Simulation summary

VASP (HSE06 on PBE+U geometries) gives the Sb impurity in GaN a level position in the gap, E_t − E_VBM of 1.189 eV, an energy barrier for hole capture of 0.581 eV, a PL emission energy of 1.78 eV and a radiative electron capture coefficient of 1.97 10⁻¹³ cm³/s.
HSE06 with charge correction, and PBE+U band edges corrected to HSE06 gives the As impurity in Al22Ga14N36 a level position in the gap, E_t − E_VBM of 0.9409 eV.